Calculated properties

Calculations on the reaction O-H* + HfCpCl3 → O-Hf(C5H5)Cl2* + HCl (HfCpCl3 = trichloro(cyclopentadienyl)hafnium) at a full inhibitor layer of acetic acid (bound by AcOH + OH* → C2H3O2* + H2O; 3.4 per nm²), less one molecule per cell, on non-crystalline SiO$_2$ with 4.1 surface OH groups per square nanometer (1.45 nm² supercell) with optB88-vdW//r²SCAN+rVV10 (remark: not checked against measurements; one patch of a glass that a learned potential made; the slab has a lower form) yield an energy of the transition state with respect to the separated reactants of -0.47 eV, an E$_{TS}$ − E$_{IS}$, with the adsorbed state as initial state (IS) of 0.55 eV, a transition-state energy difference between the inhibited and uninhibited surfaces (inhibited − uninhibited, each at its best site) of 0.07 eV, a final-state energy with products adsorbed, relative to reactants at infinite separation of -0.65 eV and a reaction energy from the separated reactants to the separated products of -0.29 eV.